First-principles data

compound & case & method & remark & result \\
\hline
clean W(110) & reaction Ru(acac)3 → Ru(acac)2* + acac* (Ru(acac)3 = tris(acetylacetonato)ruthenium), 1.48 nm² cell & optB88-vdW//r²SCAN+rVV10 & r2SCAN+rVV10 missed its lab check on barriers; a higher saddle may lie on the way; a lower path may exist; a structure isn't fully relaxed & E_TS relative to the separated reactants -5.39 eV \\
bare Ru(0001) & reaction CoCp2 → C10H9Co* + H* (by C-H scission; CoCp2 = bis(cyclopentadienyl)cobalt) at a full inhibitor layer of acetic acid (bound by AcOH → C2H3O2* + ½ H2; 7.6 per nm²), less one molecule per cell,, 1.57 nm² cell & optB88-vdW//r²SCAN+rVV10 & not checked against measurements & E_TS relative to the separated reactants 1.67 eV; transition-state energy relative to the adsorbed state 2.22 eV; ΔE‡ shift of the TS level by the inhibitor (inhibited − uninhibited, best site on each) 2.95 eV; reaction energy before product desorption, relative to the separated reactants 1.55 eV \\
clean Cu(111) & reaction HfCl4 → HfCl3* + Cl* at a full inhibitor layer of isopropanol (bound by iPrOH → C3H7O* + ½ H2; 3.4 per nm²), 1.48 nm² cell & r²SCAN+rVV10 & not checked against measurements; includes a rearrangement of the surface; the inhibitors move aside, over an unknown barrier; the top may be a constrained point on the way into the layer & E_TS relative to the separated reactants -0.23 eV; ΔE‡ shift of the TS level by the inhibitor (inhibited − uninhibited, best site on each) 0.88 eV \\
OH-terminated amorphous HfO₂ (6.7 OH nm⁻²) & reaction O-H* + LaCp3 → O-La(C5H5)2* + CpH (LaCp3 = tris(cyclopentadienyl)lanthanum) at a full inhibitor layer of aniline (bound by aniline + OH* → C6H6N* + H2O; 4.2 per nm²), 1.19 nm² cell & ωB97M-V//r²SCAN+rVV10 & not checked against measurements; a surface atom is drawn up, over an unknown barrier; an unconfirmed saddle; one patch of a glass that a learned potential made & E_TS relative to the separated reactants 2.10 eV; transition-state energy relative to the adsorbed state 3.24 eV; ΔE‡ shift of the TS level by the inhibitor (inhibited − uninhibited, best site on each) 3.22 eV \\